HISS+SOC gives the (100) facet of IrPt (P4/nmm) (5.5 Å thick film) (remark: doubtful: it includes the strain energy of another functional's geometry) a surface energy of 2.5 J/m². HSE predicts that the (001) facet of Li₂O (P4₂/mnm) (13.8 Å thick film) has a surface energy of 1.2 J/m². PET-OMAD-S (machine-learned potential) gives the (001) facet of Ni₈Si₂Zn (Immm) (15.8 Å thick film) a surface energy of 2.5 J/m². PET-OMAD-S (machine-learned potential) predicts that the (101) facet of CaIn₃Sc₂ (P4/mmm) (13.6 Å thick film) has a surface energy of 1.0 J/m².